Relaxed structures from a DFT study of interstitial Be at the threading mixed (a+c) dislocation in AlN (P63mc)

They can include metastable forms and reference structures, such as a clean host or a free molecule. Learned potentials proposed many of the starting structures, and made any amorphous part.

The defect in the dipole's cell (Al336BeN336, charge +1, net moment 1 μB), relaxed in r2SCAN:
673
Lattice="18.421 -18.8895 1.8583 18.7425 18.8895 -2.6399 0 0 9.9566" pbc="T T T"
N 22.897 11.656 -1.533
Al 27.478 7.237 -1.408
N 16.719 11.743 -1.441
N 19.839 11.698 -1.401
Al 25.933 9.856 -1.266
Al 13.496 9.936 -1.169
N 18.513 14.42 -1.181
N 21.579 14.376 -1.25
N 15.408 14.49 -1.19
Al 24.429 7.207 -1.079
Al 26.062 4.576 -1.046
Al 15.107 7.203 -1.004
Al 22.874 9.871 -0.991
Al 24.465 12.522 -1.008
Al 18.256 7.213 -0.882
Al 21.364 7.201 -0.908
Al 16.658 9.916 -0.926
Al 19.789 9.893 -0.876
Al 15.173 12.645 -0.864
N 20.412 17.1 -0.927
N 17.336 17.156 -0.873
Al 27.9 2.021 -0.761
Al 16.829 4.516 -0.803
Al 19.952 4.518 -0.773
Al 23.03 4.518 -0.846
Al 18.319 12.598 -0.751
Al 21.416 12.569 -0.798
Al 24.844 1.847 -0.684
Al 34.536 1.027 -0.569
Al 31.421 1.243 -0.605
Al 18.673 1.82 -0.588
Al 21.761 1.819 -0.614
Al 29.597 -0.506 -0.505
Al 17.025 15.338 -0.485
Al 20.107 15.287 -0.526
Al 26.659 -0.815 -0.417
N 31.864 4.679 -0.298
Al 18.935 18.017 -0.212
Al 9.445 0.454 -0.068
Al 33.408 3.716 -0.066
N 7.093 4.411 -0.014
Al 28.67 -3.462 0.064
Al 6.562 0.78 0.068
Al 3.512 0.871 0.09
N 30.541 -4.236 0.153
Al 13.173 -3.683 0.232
N 28.959 4.655 0.325
N 8.825 7.088 0.284
Al 5.431 3.537 0.398
N 10.39 9.884 0.407
N 10.37 4.268 0.47
N 27.426 7.255 0.471
Al 30.384 -6.144 0.559
N 8.719 -4.669 0.637
Al 8.62 3.429 0.602
N 11.959 7.112 0.639
N 25.89 9.884 0.618
Al 11.761 -6.374 0.708
Al 30.533 3.921 0.733
Al 7.185 6.199 0.693
N 13.519 9.93 0.748
N 7.171 -7.277 0.797
N 26.046 4.556 0.834
N 24.407 7.211 0.807
Al 29.003 6.413 0.888
N 15.123 7.193 0.909
N 22.846 9.889 0.9
N 24.41 12.563 0.879
Al 10.249 -9.021 0.978
Al 10.273 -3.874 1.001
N 13.674 4.412 0.957
N 23.038 4.507 1.046
Al 10.355 6.116 1.029
N 18.264 7.211 1.022
N 21.36 7.201 0.988
Al 27.463 9.011 1.043
N 16.661 9.929 0.983
N 19.777 9.906 1.023
N 15.16 12.666 1.038
N 32.695 -1.562 1.063
N 27.948 1.949 1.122
N 16.849 4.497 1.105
N 19.968 4.507 1.127
N 21.374 12.599 1.098
Al 8.743 -6.416 1.207
N 5.83 -4.577 1.18
N 24.868 1.822 1.214
Al 11.927 8.959 1.173
N 18.288 12.622 1.151
Al 32.343 -3.386 1.256
N 34.525 1.041 1.334
N 31.451 1.344 1.289
N 12.499 1.612 1.325
N 15.601 1.764 1.307
N 18.695 1.802 1.314
N 21.784 1.802 1.286
Al 25.974 6.346 1.309
Al 13.539 11.747 1.339
N 29.569 -0.553 1.368
Al 27.611 3.742 1.391
Al 13.552 6.254 1.41
Al 24.405 8.984 1.376
N 20.03 15.323 1.371
N 16.917 15.357 1.409
N 7.8 -1.97 1.507
N 20.508 -0.906 1.515
N 23.588 -0.9 1.491
N 26.654 -0.841 1.473
Al 12.157 3.438 1.536
Al 22.922 6.305 1.545
Al 15.077 9.013 1.461
N 4.74 -1.835 1.627
N 11.318 -1.332 1.632
N 14.346 -0.994 1.629
N 17.428 -0.917 1.558
Al 24.606 3.632 1.635
Al 16.711 6.312 1.597
Al 19.835 6.311 1.636
Al 18.222 9.011 1.595
Al 21.331 8.988 1.564
Al 16.701 11.723 1.639
Al 22.913 11.651 1.556
N 22.323 -14.388 1.721
N 19.21 -14.334 1.746
Al 7.391 -3.75 1.739
N 19.223 -3.613 1.737
N 22.311 -3.616 1.703
N 25.425 -3.593 1.736
Al 34.31 -0.779 1.725
Al 15.316 3.582 1.711
Al 21.542 3.611 1.746
Al 19.836 11.684 1.679
N 18.866 18.053 1.684
Al 31.321 -0.518 1.84
N 9.415 0.486 1.794
Al 18.444 3.614 1.77
N 33.382 3.782 1.803
Al 21.558 14.356 1.833
Al 15.256 14.458 1.797
N 16.15 -14.269 1.908
N 20.925 -11.688 1.873
N 24.07 -11.742 1.922
N 22.534 -9.024 1.918
N 20.921 -6.318 1.857
N 24.041 -6.326 1.879
N 16.161 -3.634 1.855
Al 23.364 0.919 1.921
Al 26.471 0.998 1.861
Al 29.6 1.408 1.936
Al 18.466 14.39 1.884
Al 18.867 -17.966 1.993
N 17.827 -11.646 1.978
N 19.418 -8.994 1.952
N 25.676 -9.04 2.027
N 17.829 -6.309 1.951
N 27.186 -6.291 2.024
Al 4.412 -3.644 2.005
N 28.609 -3.498 1.985
N 6.567 0.819 1.957
Al 14.124 0.834 2.005
N 3.523 0.897 1.987
Al 17.19 0.898 1.982
Al 20.272 0.907 1.961
N 16.332 -8.982 2.129
N 13.145 -3.759 2.098
Al 33.049 2.001 2.077
Al 20.381 17.076 2.146
Al 20.735 -15.292 2.234
N 14.768 -6.343 2.18
Al 19.001 -1.802 2.194
Al 22.079 -1.799 2.158
Al 25.167 -1.762 2.154
Al 28.266 -1.621 2.156
Al 11.174 0.522 2.177
Al 17.302 17.126 2.195
Al 17.669 -15.243 2.326
N 14.76 -11.609 2.251
Al 15.937 -1.824 2.275
Al 9.489 -1.489 2.339
Al 6.355 -1.017 2.294
N 5.452 3.571 2.305
Al 22.465 -12.619 2.426
N 13.258 -8.975 2.448
Al 17.723 -4.507 2.442
Al 20.785 -4.508 2.355
Al 23.883 -4.503 2.356
Al 27.014 -4.447 2.442
Al 12.896 -1.97 2.393
Al 3.263 -0.922 2.368
Al 19.368 -12.577 2.46
Al 20.969 -9.905 2.505
Al 24.085 -9.939 2.538
Al 19.388 -7.202 2.513
Al 22.481 -7.217 2.471
N 30.383 -6.195 2.47
N 8.64 3.44 2.496
N 30.404 3.699 2.496
Al 17.889 -9.879 2.618
Al 25.609 -7.214 2.557
N 11.708 -6.343 2.586
Al 14.709 -4.553 2.648
N 7.21 6.215 2.602
Al 16.312 -12.532 2.653
N 11.717 -11.598 2.669
Al 27.224 -9.969 2.717
Al 16.333 -7.204 2.687
Al 8.199 1.595 2.657
Al 5.12 1.743 2.673
Al 2.043 1.805 2.692
Al 28.745 -7.176 2.791
N 10.142 -3.657 2.772
Al 31.953 4.602 2.818
N 28.95 6.362 2.767
Al 14.831 -9.854 2.88
N 10.198 -8.996 2.858
N 27.418 8.981 2.926
Al 13.289 -12.476 3.043
Al 13.288 -7.209 3.009
Al 30.327 -4.347 3.01
Al 7.095 4.369 3.05
N 10.41 6.12 2.953
N 8.684 -6.361 3.086
Al 11.7 -4.555 3.103
N 32.116 -3.481 3.113
N 11.959 8.953 3.095
N 25.923 6.31 3.195
N 13.547 11.761 3.25
Al 11.781 -9.852 3.267
N 27.518 3.666 3.256
N 13.58 6.243 3.321
Al 8.788 7.065 3.348
N 24.367 8.967 3.265
N 12.136 3.45 3.427
Al 29.077 4.622 3.442
N 22.882 6.282 3.439
N 15.092 9.018 3.374
N 22.895 11.656 3.445
Al 10.258 -7.248 3.452
N 24.543 3.593 3.526
N 16.706 6.303 3.502
N 19.809 6.298 3.536
N 18.215 9.019 3.498
N 21.31 8.984 3.459
Al 10.327 9.845 3.49
N 16.7 11.761 3.55
N 7.284 -3.662 3.604
N 34.226 -0.776 3.608
N 15.294 3.564 3.618
N 21.494 3.581 3.645
Al 10.407 4.287 3.554
Al 27.477 7.238 3.57
N 19.834 11.699 3.578
N 31.29 -0.567 3.713
N 18.41 3.59 3.673
Al 11.939 7.113 3.7
Al 25.933 9.856 3.712
N 21.577 14.376 3.725
N 15.324 14.546 3.741
Al 8.838 -4.625 3.756
N 23.314 0.883 3.823
N 26.417 0.961 3.764
N 29.543 1.315 3.826
Al 13.493 9.921 3.82
N 18.507 14.418 3.784
N 18.87 -17.945 3.894
Al 7.218 -7.257 3.895
N 4.332 -3.596 3.895
N 14.096 0.8 3.9
N 17.154 0.866 3.881
N 20.228 0.875 3.862
Al 26.059 4.579 3.931
Al 24.428 7.209 3.899
N 28.198 -1.647 4.043
N 33.024 2.04 3.956
Al 13.649 4.451 4.018
Al 15.107 7.199 3.976
Al 16.651 9.923 4.05
Al 22.873 9.872 3.987
Al 24.464 12.522 3.97
N 20.409 17.102 4.046
N 20.747 -15.269 4.136
N 18.957 -1.836 4.093
N 22.034 -1.832 4.059
N 25.122 -1.797 4.058
Al 32.626 -1.686 4.104
N 11.153 0.553 4.052
Al 23.027 4.521 4.132
Al 18.254 7.216 4.096
Al 21.362 7.202 4.07
Al 19.787 9.894 4.101
Al 15.14 12.677 4.097
N 17.332 17.168 4.099
N 17.667 -15.221 4.22
N 15.894 -1.864 4.171
N 9.429 -1.379 4.24
N 6.291 -0.96 4.196
Al 27.89 2.027 4.21
Al 16.828 4.515 4.176
Al 19.95 4.52 4.205
Al 18.315 12.6 4.227
Al 21.415 12.569 4.179
N 22.475 -12.599 4.328
Al 5.841 -4.598 4.279
N 17.675 -4.538 4.335
N 20.742 -4.534 4.254
N 23.831 -4.53 4.26
N 26.906 -4.487 4.33
N 12.875 -2.025 4.271
N 3.196 -0.876 4.267
Al 24.831 1.857 4.292
N 19.363 -12.562 4.356
N 20.96 -9.9 4.404
N 24.091 -9.937 4.445
N 19.358 -7.214 4.409
N 22.464 -7.229 4.373
Al 34.497 0.99 4.392
Al 31.412 1.222 4.366
Al 12.5 1.677 4.396
Al 15.583 1.794 4.382
Al 18.67 1.821 4.391
Al 21.754 1.822 4.364
Al 20.111 15.289 4.446
N 16.291 -12.514 4.538
N 17.865 -9.875 4.51
N 25.602 -7.231 4.468
N 14.644 -4.59 4.532
Al 29.556 -0.497 4.487
N 8.145 1.663 4.548
Al 17.047 15.349 4.466
Al 17.392 -17.027 4.623
N 27.239 -9.991 4.635
N 16.287 -7.22 4.576
Al 7.745 -2.043 4.607
Al 17.407 -0.893 4.636
Al 20.479 -0.887 4.593
Al 23.548 -0.873 4.57
Al 26.597 -0.775 4.56
N 1.991 1.845 4.59
N 5.074 1.791 4.572
N 28.718 -7.251 4.693
Al 4.707 -1.866 4.705
Al 11.288 -1.212 4.728
Al 14.331 -0.952 4.706
N 31.869 4.677 4.682
Al 19.246 -14.368 4.83
Al 22.344 -14.418 4.796
N 14.789 -9.866 4.766
N 29.929 -4.506 4.834
Al 19.2 -3.596 4.818
Al 22.265 -3.599 4.781
Al 25.329 -3.567 4.815
Al 28.327 -3.406 4.809
Al 18.941 18.022 4.766
N 13.24 -12.507 4.92
N 13.229 -7.239 4.892
Al 20.904 -6.308 4.935
Al 16.157 -3.608 4.942
Al 9.442 0.454 4.911
Al 33.408 3.704 4.911
Al 16.208 -14.307 5
Al 24.062 -11.757 4.992
Al 20.937 -11.701 4.952
Al 19.425 -8.992 5.034
Al 22.523 -9.024 4.993
Al 17.83 -6.297 5.036
Al 24.002 -6.314 4.95
N 11.614 -4.636 4.97
Al 6.558 0.78 5.046
N 7.093 4.413 4.966
Al 17.861 -11.659 5.066
N 11.733 -9.88 5.147
Al 25.646 -9.046 5.092
Al 27.117 -6.267 5.085
Al 3.504 0.87 5.067
Al 16.358 -8.98 5.218
Al 13.171 -3.683 5.21
Al 14.814 -11.631 5.346
N 10.199 -7.282 5.331
Al 30.267 -6.365 5.301
Al 14.788 -6.323 5.275
N 28.964 4.654 5.304
N 8.826 7.096 5.267
Al 5.43 3.538 5.376
N 27.427 7.254 5.449
N 10.382 9.913 5.408
Al 13.302 -8.986 5.543
N 10.371 4.272 5.45
N 8.718 -4.669 5.616
Al 8.62 3.432 5.581
N 11.96 7.124 5.617
N 25.891 9.883 5.597
Al 11.761 -6.374 5.686
Al 30.536 3.912 5.706
Al 7.186 6.203 5.674
N 13.509 9.981 5.737
Al 11.778 -11.624 5.768
N 7.17 -7.277 5.775
N 26.045 4.558 5.812
N 24.407 7.21 5.786
N 13.673 4.416 5.935
Al 29.005 6.412 5.865
N 15.118 7.204 5.888
N 22.847 9.888 5.878
N 24.412 12.562 5.857
Al 10.249 -9.021 5.956
Al 10.272 -3.875 5.979
N 32.683 -1.544 6.023
N 23.036 4.508 6.025
Al 10.357 6.122 6.009
N 18.263 7.213 6
N 21.359 7.201 5.966
Al 27.465 9.01 6.021
N 16.659 9.933 5.956
N 19.777 9.905 6
N 15.163 12.723 6.015
N 27.945 1.954 6.096
N 16.848 4.5 6.083
N 19.967 4.508 6.105
N 18.296 12.625 6.13
N 21.378 12.597 6.076
Al 8.742 -6.416 6.185
N 5.829 -4.577 6.158
N 24.862 1.829 6.193
Al 11.927 8.977 6.153
N 34.52 1.06 6.294
N 31.449 1.357 6.26
N 12.499 1.614 6.303
N 15.601 1.766 6.285
N 18.693 1.803 6.293
N 21.78 1.804 6.265
Al 25.974 6.347 6.287
Al 13.501 11.822 6.325
N 20.074 15.328 6.344
N 29.559 -0.537 6.359
Al 27.612 3.746 6.366
Al 13.551 6.26 6.389
Al 15.071 9.03 6.44
Al 24.405 8.984 6.355
N 17.051 15.378 6.367
N 17.335 -16.995 6.517
Al 32.533 -3.28 6.529
N 7.799 -1.969 6.485
N 17.425 -0.917 6.536
N 20.503 -0.905 6.494
N 23.574 -0.895 6.469
N 26.621 -0.809 6.453
Al 12.157 3.44 6.513
Al 22.922 6.305 6.523
Al 21.332 8.987 6.542
Al 22.917 11.649 6.534
N 4.738 -1.835 6.604
N 11.317 -1.331 6.61
N 14.345 -0.994 6.608
Al 24.605 3.636 6.615
Al 16.708 6.317 6.575
Al 19.833 6.311 6.614
Al 18.221 9.012 6.572
Al 16.703 11.718 6.606
N 22.321 -14.389 6.7
N 19.204 -14.34 6.725
Al 29.892 -4.339 6.688
Al 7.391 -3.75 6.716
N 19.217 -3.613 6.717
N 22.295 -3.615 6.685
N 25.375 -3.584 6.725
N 28.337 -3.388 6.71
Al 34.323 -0.748 6.684
Al 15.316 3.584 6.69
Al 18.443 3.615 6.748
Al 21.54 3.612 6.725
Al 19.841 11.679 6.657
N 18.906 18.064 6.662
N 20.917 -6.319 6.836
N 16.159 -3.634 6.834
Al 31.316 -0.5 6.812
N 9.415 0.487 6.773
Al 26.466 1.017 6.848
N 33.381 3.785 6.782
Al 21.583 14.353 6.813
N 16.146 -14.274 6.885
N 20.923 -11.689 6.852
N 24.071 -11.74 6.902
N 19.417 -8.995 6.931
N 22.533 -9.025 6.897
N 17.827 -6.31 6.93
N 24.033 -6.323 6.858
N 6.567 0.821 6.935
Al 20.27 0.908 6.941
Al 23.36 0.923 6.9
Al 29.603 1.433 6.92
Al 15.52 14.45 6.887
Al 18.541 14.389 6.872
Al 18.85 -17.974 6.97
N 17.826 -11.648 6.957
N 25.677 -9.033 7.004
N 27.173 -6.247 7.003
Al 4.413 -3.644 6.981
Al 14.123 0.835 6.983
N 3.522 0.899 6.965
Al 17.189 0.899 6.961
N 16.332 -8.982 7.107
N 13.145 -3.759 7.076
Al 22.073 -1.797 7.14
Al 25.152 -1.751 7.137
Al 28.23 -1.582 7.122
Al 33.05 2.006 7.059
Al 20.407 17.077 7.128
Al 20.731 -15.295 7.212
N 14.761 -11.61 7.23
N 14.768 -6.343 7.159
Al 18.999 -1.802 7.173
Al 11.174 0.523 7.155
Al 17.359 17.143 7.18
Al 17.662 -15.253 7.301
N 30.31 -6.126 7.253
Al 20.778 -4.509 7.336
Al 23.864 -4.502 7.344
Al 15.936 -1.824 7.254
Al 9.49 -1.489 7.317
Al 6.356 -1.016 7.272
Al 3.264 -0.921 7.345
N 5.454 3.574 7.283
Al 19.366 -12.58 7.439
Al 22.465 -12.619 7.405
N 13.259 -8.975 7.426
Al 22.479 -7.218 7.45
Al 17.72 -4.508 7.421
Al 12.895 -1.969 7.371
Al 20.968 -9.906 7.483
Al 24.087 -9.936 7.516
Al 19.386 -7.203 7.492
Al 25.61 -7.204 7.531
Al 26.963 -4.408 7.455
N 8.641 3.443 7.475
N 30.402 3.692 7.472
Al 16.311 -12.536 7.63
N 11.719 -11.599 7.647
Al 17.888 -9.881 7.596
N 11.709 -6.344 7.565
Al 14.708 -4.553 7.627
Al 8.198 1.597 7.635
N 7.217 6.226 7.582
Al 27.223 -9.956 7.707
Al 16.332 -7.205 7.666
N 10.144 -3.658 7.75
Al 5.12 1.745 7.651
Al 2.044 1.807 7.669
N 28.95 6.36 7.745
N 10.199 -8.997 7.836
Al 28.754 -7.12 7.779
Al 31.95 4.602 7.795
Al 14.831 -9.855 7.859
N 10.414 6.127 7.93
N 27.418 8.98 7.904
Al 13.29 -12.479 8.021
Al 13.288 -7.21 7.987
Al 7.098 4.375 8.028
N 8.686 -6.362 8.063
Al 11.701 -4.555 8.081
N 11.973 8.963 8.066
Al 11.782 -9.854 8.245
N 27.519 3.659 8.235
N 25.924 6.308 8.173
N 24.368 8.966 8.243
N 13.58 6.247 8.299
Al 8.799 7.082 8.326
N 15.095 9.025 8.348
N 13.556 11.804 8.253
Al 10.259 -7.249 8.43
N 32.598 -3.239 8.364
N 12.136 3.453 8.404
Al 29.076 4.62 8.421
N 22.884 6.28 8.418
N 21.312 8.982 8.438
N 24.548 3.588 8.507
Al 10.408 4.292 8.531
N 16.706 6.304 8.48
N 19.811 6.296 8.514
N 18.22 9.014 8.476
Al 10.374 9.903 8.456
N 7.29 -3.663 8.581
N 34.329 -0.696 8.575
N 15.295 3.564 8.596
N 21.497 3.58 8.623
Al 8.841 -4.626 8.734
N 31.344 -0.544 8.683
N 18.412 3.59 8.652
Al 11.941 7.121 8.677
Be 31.263 -3.886 8.795
N 20.233 0.874 8.841
N 23.324 0.879 8.802
N 26.439 0.944 8.753
N 29.556 1.315 8.809
N 18.868 -17.941 8.871
Al 7.22 -7.259 8.873
N 4.347 -3.596 8.871
N 14.097 0.8 8.878
N 17.156 0.865 8.86
N 33.041 2.051 8.944
N 22.052 -1.832 9.04
N 25.158 -1.8 9.039
N 28.284 -1.715 9.032
N 11.155 0.553 9.03
Al 13.649 4.453 8.996
N 20.748 -15.267 9.114
N 15.898 -1.864 9.149
N 18.965 -1.836 9.072
N 17.667 -15.217 9.195
N 20.764 -4.531 9.235
N 23.896 -4.522 9.249
N 12.877 -2.025 9.25
Al 32.777 -1.511 9.15
N 9.432 -1.38 9.218
N 6.298 -0.96 9.174
N 3.213 -0.873 9.244
N 19.364 -12.559 9.334
N 22.478 -12.595 9.307
Al 5.851 -4.6 9.257
N 17.683 -4.537 9.314
N 20.965 -9.896 9.382
N 24.104 -9.926 9.424
N 19.365 -7.211 9.387
N 22.481 -7.222 9.353
N 25.646 -7.207 9.444
N 27.122 -4.438 9.378
Al 12.501 1.678 9.374
Al 15.585 1.794 9.36
N 16.292 -12.513 9.516
N 17.867 -9.874 9.488
N 14.647 -4.59 9.51
N 8.148 1.663 9.526
N 5.08 1.792 9.549
Al 17.392 -17.021 9.597
N 27.264 -9.953 9.62
N 16.289 -7.219 9.554
Al 7.75 -2.044 9.586
Al 17.412 -0.894 9.614
Al 20.49 -0.889 9.572
Al 23.573 -0.878 9.55
N 2.002 1.849 9.567
N 14.79 -9.865 9.744
N 28.854 -7.112 9.706
Al 4.718 -1.867 9.684
Al 11.291 -1.212 9.707
Al 14.333 -0.952 9.684
Al 19.246 -14.366 9.807
Al 22.345 -14.415 9.774
Al 19.212 -3.596 9.796
Al 22.298 -3.599 9.76
Al 25.425 -3.559 9.799
N 13.239 -12.508 9.899
Al 20.939 -11.699 9.93
N 13.231 -7.239 9.87
Al 20.914 -6.306 9.914
Al 24.028 -6.309 9.931
N 11.615 -4.635 9.948
Al 16.161 -3.608 9.92
Al 16.209 -14.305 9.978
Al 17.862 -11.658 10.044
Al 24.066 -11.75 9.971
Al 19.428 -8.991 10.012
Al 22.529 -9.02 9.972
Al 17.834 -6.297 10.014
N 11.733 -9.88 10.126
Al 25.66 -9.031 10.074
Al 27.18 -6.253 10.078
Al 16.359 -8.979 10.196
Al 14.814 -11.631 10.323
N 10.2 -7.282 10.309
Al 14.79 -6.322 10.253
Al 13.303 -8.986 10.521
Al 11.778 -11.624 10.746
N 17.359 -16.975 11.495
